Computed values

compound; space group; system; method; remark; spin-up minus spin-down p occupation in the atom's PAW sphere [electrons]
corundum (aluminium oxide); -; Hf_Al–Hf_Al center, charge -1, spin 1/2, about Ci symmetry, nucleus: O with 3 Al at 1.83 to 2.11 Å and 1 Hf at 2.13 Å, 2.13 Å from the atom with the most spin, mean of 2 alike; HSE06 hybrid DFT; -; 0.013
baddeleyite-type hafnium dioxide; -; Ti_Hf–Y_Hf center, charge 0, spin 1/2, about C1 symmetry, nucleus: O with 3 Hf at 2.04 to 2.15 Å, 2.69 Å from the atom with the most spin; HSE06 hybrid DFT; a lower, rearranged state exists; 0.028
monoclinic zirconium oxide; P2₁/c, No. 14; Co_Zr, charge +1, spin 2, about C1 symmetry, nucleus: O with 1 Co at 2.08 Å and 3 Zr at 2.11 to 2.23 Å, 2.08 Å from the atom with the most spin; HSE06 hybrid DFT; "a lower, rearranged state exists; the ground state is unsure"; 0.084